| Crystal | Space group | Case | Theory | Remark | Highest zone-center phonon frequency [cm-1] |
|---|---|---|---|---|---|
| PbBrI | R3̄m | +1% isotropic strain within the (0001) plane | HSE06+D3 | without LO-TO splitting | 128 |
| TlNa₂PSe₄ | I4̄2m | P = 4 GPa | PET-OMat-S (machine-learned potential) | without LO-TO splitting | 419 |